Simulation summary

| Crystal | Symmetry | System | Method | Remark | Result |
|---|---|---|---|---|---|
| tetragonal Cr2As | P4/nmm | - | r2SCAN | - | mean on site force constant (Cr) 99 N/m; mean on site force constant (As) 140 N/m |
| monoclinic Al4GeO8 | C2/m | n-type carriers | HSE06 + SOC | - | Seebeck coefficient at 300 K (doping 1e+18 per cm³) -382 μV/K; Seebeck coefficient at 300 K (doping 1e+19 per cm³) -193 μV/K; Seebeck coefficient at 300 K (doping 1e+20 per cm³) -58 μV/K |
| orthorhombic ZrW2O8 | Pmn2_1 | - | r2SCAN | signs depend on the cell's orientation | second-harmonic coefficient (d33) -2.55 pm/V; second-harmonic coefficient (d31) -0.35 pm/V; second-harmonic coefficient (d32) -0.24 pm/V |
| monoclinic MnTa2Se4 | C2/m | - | r2SCAN | - | mean phonon frequency 155 cm-1; Debye temperature of the mean phonon frequency 297 K; widest phonon gap 0 cm-1; zero point energy 28.8 meV/atom; isochoric specific heat at 298 K 0.226 J/(g K) |